First-principles data

* SnMgK2S4 (I-42m): r2SCAN+rVV10 formation energy from the elements -1.30 eV per atom